First-principles data

1. In₂GaP₃ [P3m1], under biaxial strain of +1.5% in the (0001) plane, other dimensions fixed: HSE06@PBE calculated smallest direct gap 1.158 eV
2. TaSbO₅ [I4mm]: PBE0@PBE calculated smallest direct gap 4.437 eV